DFT results

Task: estimate the DFT-r2SCAN result for SrPd2InGa2 (P-3m1).
Answer: field gradient Vzz (Ga) 4.42 ×10²¹ V/m², field gradient's asymmetry (Ga) 0.00, quadrupole coupling size (Ga) 18.3 MHz and highest NQR line (Ga) 9.14 MHz

Task: estimate the DFT-r2SCAN result for Sn4CuY2 (Amm2).
Answer: field gradient Vzz (Cu) 0.12 ×10²¹ V/m², field gradient's asymmetry (Cu) 0.25, quadrupole coupling size (Cu) 0.656 MHz and highest NQR line (Cu) 0.332 MHz

Task: estimate the DFT-r2SCAN result for CaRh2SiP (I4mm).
Answer: field gradient Vzz (Si) 1.75 ×10²¹ V/m², field gradient's asymmetry (Si) 0.00, field gradient Vzz (P) 1.73 ×10²¹ V/m² and field gradient's asymmetry (P) 0.00

Q: What does r2SCAN+rVV10 give for NbKCsSe2S (C2/m)?
A: The field gradient Vzz (Cs) is 2.27 ×10²¹ V/m², the field gradient's asymmetry (Cs) is 0.15, the quadrupole coupling size (Cs) is 0.188 MHz, the highest NQR line (Cs) is 0.040 MHz, the field gradient Vzz (K) is -0.63 ×10²¹ V/m² and the field gradient's asymmetry (K) is 0.33.

Task: estimate the DFT-r2SCAN result for Mo3ScK3O12 (Pca2_1).
Answer: field gradient Vzz (Sc) -1.06 ×10²¹ V/m², field gradient's asymmetry (Sc) 0.44, quadrupole coupling size (Sc) 5.66 MHz and highest NQR line (Sc) 1.19 MHz

Task: estimate the DFT-r2SCAN result for Mg2CaSrF8 (I-4).
Answer: field gradient Vzz (Sr) -1.64 ×10²¹ V/m², field gradient's asymmetry (Sr) 0.00, quadrupole coupling size (Sr) 12.1 MHz, highest NQR line (Sr) 2.02 MHz, field gradient Vzz (Ca) -0.38 ×10²¹ V/m² and field gradient's asymmetry (Ca) 0.00

Q: What does DFT-r2SCAN give for lithium orthotantalate (P2/c)?
A: The field gradient Vzz (Ta) is 4.51 ×10²¹ V/m², the field gradient's asymmetry (Ta) is 0.95, the quadrupole coupling size (Ta) is 345 MHz and the highest NQR line (Ta) is 66.9 MHz.

Task: estimate the DFT-r2SCAN result for ScZr2Rh9 (P4/mmm).
Answer: field gradient Vzz (Sc) 0.21 ×10²¹ V/m², field gradient's asymmetry (Sc) 0.00, quadrupole coupling size (Sc) 1.10 MHz, highest NQR line (Sc) 0.236 MHz, field gradient Vzz (Zr) -0.17 ×10²¹ V/m² and field gradient's asymmetry (Zr) 0.00